{"compound": "β-Si3N4(0001) with 6.0 NH2 and 6.0 NH per nm²", "system": "surface N atom (bonded to H and Si, and to Si of the adsorbate; accepting an H bond from N, donating an H bond to N; 0.1 Å above the adsorbate-free surface's top heavy atom) beside the adsorbed product of the step N-H* + SiH(NMe2)3 → N-Si(NMe2)3* + H2, coverage 0.67 per nm²", "method": "r2SCAN ΔSCF on r2SCAN+rVV10 geometries", "remark": "its lab check passed, but had no case like this; the product may have lower forms", "core-level N 1s binding energy (from the vacuum level of the adsorbate-free surface, calibrated to one measured line) [eV]": 401.24, "core-level N 1s binding-energy shift (relative to the substrate's own line) [eV]": 0.82, "initial-state part of the N 1s shift (relative to the substrate's own line) [eV]": 0.47, "final-state (screening) part of the N 1s shift (relative to the substrate's own line) [eV]": 0.35}
{"compound": "clean, distorted cubic TaN(100) surface", "system": "N atom (bonded to 2 C and Zr, and to Ta of the surface; N-C 1.47 Å, N-Zr 2.19 Å, N-surface Ta 2.31 Å) of intact adsorbed ZrCp(NMe2)3, at a coverage of 0.65/nm²", "method": "RPBE ΔSCF on r2SCAN+rVV10 geometries", "remark": "its lab check passed, but had no case like this; the thin slab distorts; the surface is metastable, as it has a lower form; the slab is probably too thin, so it may be 0.4 eV off", "core-level N 1s binding energy (from the Fermi level, calibrated to one measured line) [eV]": 399.59, "core-level N 1s binding-energy shift (relative to the substrate's own line) [eV]": 1.14}
{"compound": "(OH + H)/Si0.5Ge0.5(100) (Si–OH and Ge–H on each dimer, alternate sides of the row)", "system": "N atom (in C8H25HfN4; bonded to 2 C and Hf; one of 3 alike) of reacted Hf(NMe2)4 (turned into C8H25HfN4 (with H from the slab, on O)), at a coverage of 0.82/nm²", "method": "HSE06 ΔSCF on r2SCAN+rVV10 geometries", "remark": "its lab check passed, but had no case like this; one random arrangement of the alloy; other products may be lower", "core-level N 1s binding energy (from the vacuum level of the adsorbate-free surface, calibrated to one measured line) [eV]": 402.13}
{"compound": "α-cristobalite SiO2(101) with 2.4 OSiMe3 and 2.4 OH per nm²", "system": "N atom (in a molecule with no bond to the surface; bonded to 2 C and Hf; one of 4 alike) of intact adsorbed Hf(NEtMe)4, coverage 0.61 per nm²", "method": "HSE06 ΔSCF on r2SCAN+rVV10 geometries", "remark": "its lab check passed, but had no case like this; one of several forms of this termination", "core-level N 1s binding energy (from the vacuum level of the adsorbate-free surface, calibrated to one measured line) [eV]": 402.14}
{"compound": "bare (10-10) face of AlN", "system": "N atom (in C4H12N2Sn; bonded to 2 C and Sn) of reacted Sn(NMe2)4 (split into C4H12N2Sn (on Al and N), C2H6N (on Al and N) and C2H6N (on Al)), at a coverage of 0.59/nm²", "method": "PBEsol ΔSCF on r2SCAN+rVV10 geometries", "remark": "its lab check passed, but had no case like this; other products may be lower", "core-level N 1s binding energy (from the vacuum level of the adsorbate-free surface, calibrated to one measured line) [eV]": 402.24, "core-level N 1s binding-energy shift (relative to the substrate's own line) [eV]": 0.88}